Computed values

Formula; Space group; System; Method; Remark; Result
As6Ca3Hf2Y(010); C2/m; 11.9 Å film; MS0; -; density of states N(E) averaged over approximately E_F ± 0.2 eV 0.322 states/eV per atom
Ga4La2PtZn3; P-4m2; -; r2SCAN meta-GGA; -; "lattice parameter a 4.296 Å; c-axis length 10.56 Å"
MgGaAlSe2Te2; P1; -; vdW-DF2; doubtful: it includes the strain energy of another functional's geometry; formation energy per atom -0.8 eV atom⁻¹
InPdSr; Pnma; -; HSE06 hybrid DFT; doubtful: it includes the strain energy of another functional's geometry; formation energy per atom -0.8 eV atom⁻¹